Computed values

According to r2SCAN, the (101) surface of In2GeS [I-42d] has a surface energy of 0.62 J/m². At the r2SCAN+rVV10 level, the (11-3) facet of strontium palladium antimonide Sr2Pd2Sb [C2/c] shows a surface energy of 0.87 J/m². According to r2SCAN+rVV10, the Bi3Se2Te2 (101) surface [C2/m] has a surface energy of 0.35 J/m². At the r2SCAN+rVV10 level, the (20-1) facet of alacranite (As8S9) shows a surface energy of 0.19 J/m².